When the H–Y complex (Hᵢ–Y_Hf) in baddeleyite-type hafnium oxide (net spin 1 μB at charge -1 and 0 μB at charge -2, in a metastable form at charge -1) is calculated with DD-r2SCAN (remark: one charge is never the lowest (negative U); the pair isn't bound at some charges; the host also self-traps holes; such values missed their lab check), the PL FWHM (0 K, hole capture, initial charge -2) is 0.55 eV.